First-principles data

RuNiGe$_{2}$ (P2$_{1}$, No. 4) / PET-OMat-S (machine-learned potential) / isotropic shear modulus μ (Hill approximation): 61.59 GPa / E$_{Hill}$: 163.0 GPa
PtPd$_{2}$NiSi$_{2}$ (P$\bar{4}$m2, No. 115), biaxially strained by +0.75% in the (100) plane / GGA-PBEsol / c-axis length: 5.546 angstrom / mass per unit volume: 9.908 g/cm^3 / mean NN distance: 2.403 angstrom / smallest first-neighbour distance of palladium: 2.383 angstrom / longest Pd–X distance (X = first-shell neighbor): 2.811 angstrom / perpendicular strain ε$_{⊥}$ along the (100) normal: -0.913 %
CuInW2O8 (C2/c), -1.2% biaxial strain in the (100) plane / WC / calculated band-gap energy: 0.73 eV
IrNiGeSi (Pmn2$_{1}$, No. 31) / GGA-PBEsol / mass per unit volume: 10.62 g/cm^3 / mean NN distance: 2.362 angstrom / unit-cell parameter a: 3.500 angstrom / lattice constant b: 5.288 angstrom / c-axis length: 5.940 angstrom / avg. NN distance at the Ir site (10 neighbors): 2.594 angstrom